formula; space group; case; method; remark; result; observed
rhombohedral YOF; R-3m; P on F's site; DD-RSH-CAM; the host's gap may be too wide; "(4+/2+) charge transition level above the VBM 4.61 eV; (4+/2+) charge transition level below the CBM 3.92 eV; (2+/0) charge transition level above the VBM 4.83 eV; (2+/0) charge transition level below the CBM 3.70 eV"; -
alpha-gallium(III) oxide; -; bromine-on-oxygen substitution; r2SCAN with HSE06 band edges + a hydrogenic model with r2SCAN's band mass; "the host's gap may be too narrow; this method missed its lab check"; "(+/0) charge transition level above the VBM 4.62 eV; (+/0) charge transition level below the CBM 0.02 eV"; -
2H-molybdenum disulphide; P6₃/mmc, #194; platinum-on-molybdenum substitution; DD-RSH-CAM; "spin-orbit coupling matters here, and is left out; less sure for a partly filled d or f shell"; "(0/-) charge transition level above the VBM 0.63 eV; (0/-) charge transition level below the CBM 0.83 eV"; -
silicon; -; rhodium on a lattice site; r2SCAN with HSE06 band edges; less sure for a partly filled d or f shell; "(+/0) charge transition level above the VBM 0.62 eV; (+/0) charge transition level below the CBM 0.53 eV"; Si (Fd-3m): defect level below the conduction band = 0.54 eV (for Rh, donor, substitutional, hydrogenated sample)
monoclinic zirconium dioxide; P2₁/c, #14; carbon-on-oxygen substitution, lowest-energy configuration for each charge state; DD-r2SCAN; "its two charges lie on unlike sites or axes; not checked against measurements"; "(3+/2-) charge transition level above the VBM 3.36 eV; linear pressure coefficient of ε(+3/-2) − E_VBM 18 meV/GPa; d[E_C − ε(+3/-2)]/dP -16 meV/GPa"; -
O adatom on freestanding monolayer 1T-SnS₂; -; -; HSE06; "the defect holds the carrier little better than the perfect sheet does; the same atoms are lower as another defect; one charge is never the lowest in HSE06 (negative U); such values missed their lab check"; "(+/0) charge transition level above the VBM -0.33 eV; (+/0) charge transition level below the CBM 2.86 eV; (+1/0) transition level referenced to vacuum -7.77 eV"; -
ferroelectric orthorhombic hafnia; -; copper-on-hafnium substitution; DD-RSH-CAM; "less sure for a partly filled d or f shell; this method missed its lab check"; "(+/2-) charge transition level above the VBM 1.84 eV; (+/2-) charge transition level below the CBM 5.27 eV; (2-/3-) charge transition level above the VBM 5.66 eV; (2-/3-) charge transition level below the CBM 1.44 eV"; -
Al7BN8; Cm; interstitial C, an ordered alloy; DD-RSH-CAM; "a lower state may be missing; a charge may not be stable; this method missed its lab check"; "(0/-) charge transition level above the VBM 4.12 eV; (0/-) charge transition level below the CBM 1.80 eV; (-/2-) charge transition level above the VBM 4.29 eV; (-/2-) charge transition level below the CBM 1.62 eV"; -
Br_S point defect in suspended monolayer 1T-HfS₂; -; -; r2SCAN+rVV10 + SOC; "a shallow level, mostly set by the cell's size; depends on the cell's size; such values missed their lab check"; "(+/0) charge transition level above the VBM 1.33 eV; (+/0) charge transition level below the CBM 0.24 eV; (+1/0) transition level referenced to vacuum -5.31 eV"; -
α-germanium telluride; R3m, #160; interstitial arsenic atom; DD-RSH-CAM; "a lower state may be missing; spin-orbit coupling matters here, and is left out; may be too deep; this method missed its lab check"; "(0/-) charge transition level above the VBM 0.19 eV; (0/-) charge transition level below the CBM 0.36 eV"; -
oxygen interstitial (O_i) in a-In-Ga-Zn-O with In:Ga:Zn = 3:1:1; -; at a site where it rests at charge 0 as a peroxide ion, with O bonded to In at 2.16 Å, In at 2.26 Å, In at 2.42 Å, and O bonded to In at 2.23 Å, In at 2.30 Å, In at 2.35 Å; r2SCAN; "a learned potential made the glass; not checked against measurements, and a related check on crystals missed; one site in one model"; (0/2-) charge transition level above the VBM 0.96 eV; -
V_Se–V_Se (adjacent, same plane) in free-standing 1T-PtSe₂ monolayer; -; -; r2SCAN+rVV10 + SOC; such values missed their lab check; "(+/0) charge transition level above the VBM 0.04 eV; (+/0) charge transition level below the CBM 1.35 eV; (+1/0) transition level referenced to vacuum -5.71 eV; (0/-) charge transition level above the VBM 1.26 eV; (0/-) charge transition level below the CBM 0.14 eV; (0/-1) transition level referenced to vacuum -4.49 eV"; -
Cr on W's site in free-standing monolayer 2H-WSe2; -; -; dielectric-dependent range-separated hybrid r2SCAN; such values missed their lab check; "(0/-) charge transition level above the VBM 1.82 eV; (0/-) charge transition level below the CBM 0.76 eV; (0/-1) transition level referenced to vacuum -3.95 eV; (-/2-) charge transition level above the VBM 2.76 eV; (-/2-) charge transition level below the CBM -0.19 eV; (-1/-2) transition level referenced to vacuum -3.00 eV"; -
h-BN; P63/mmc; S on N's site; HSE06; "the host's gap may be too narrow; this method missed its lab check"; "(+/0) charge transition level above the VBM 4.00 eV; (+/0) charge transition level below the CBM 1.52 eV; (0/-) charge transition level above the VBM 4.40 eV; (0/-) charge transition level below the CBM 1.11 eV"; BN (cubic, F-43m): defect level below the conduction band = 0.32 eV (single crystal, for S, donor, activation energy)
IGZO; P2/m, #10; vacancy-silicon pair (V_In–Si_Ga), ordered cation distribution, stable (not metastable) configuration for each charge state; HSEsol; not checked against measurements; "(-/2-) charge transition level above the VBM 1.14 eV; linear pressure coefficient of ε(-1/-2) − E_VBM -4 meV/GPa; d[E_C − ε(-1/-2)]/dP 27 meV/GPa"; -
α-quartz silica; -; palladium-on-silicon substitution, spin state with total moment 0 μB for defect charge -2 and 1 μB for defect charge -3; HSE06; "an unsure charge correction; a lower state was found"; "(2-/3-) charge transition level above the VBM 7.72 eV; (2-/3-) charge transition level below the CBM 0.10 eV"; -